PBE+U predicts that monoclinic As2Ba2FeO8 (space group C2/m) has a magnetic moment per atom of 0.00 μB/atom.
WC gives orthorhombic CoFe (space group Cmmm) a magnetic moment per atom of 2.13 μB/atom. When CoFe (CuZn type, Pm-3m) is measured, the saturation moment per atom is 2.35 μB (0 K, ordered state).